formula	system	functional	remark	+1/0 CTL with respect to the VBM of Si [eV]	0/-1 CTL with respect to the VBM of Si [eV]
regular Si-Si bond with added F near the interface of SiO2 on Si(001)	0.2 Å into the a-SiO2 from interface 2	HISS	one site in one model; a metastable level in HSE06; the passivant doesn't stay bonded at the defect; the same calculation in HSE06 missed its lab check	1.07	0.71